Simulation summary

r²SCAN+rVV10 predicts that CaAg2SiSe4 (I222) has a ratio of bulk to shear moduli (K/G) of 3.57, a longitudinal elastic wave velocity (v_l) of 3.41 km/s, a sound velocity v_T (shear mode) of 1.54 km/s, a mean sound velocity v_m of 1.74 km/s, a Debye temperature (Θ_D) of 180 K and a glass limit of κ_lat of 0.44 W/mK.